compound; system; method; remark; impurity segregation energy from the most stable site in the molybdenum bulk (negative if the impurity is bound) [eV]
asymmetric Σ17 GB (1 5̄ 5)∥(7̄ 1̄ 1) in bcc Mo, θ = 61.9°, with O on an interstitial site; MLIP stability rank 45/60 (rank 1 most stable), solute coverage 0.71 atoms/nm²; r2SCAN; not checked against measurements; -0.44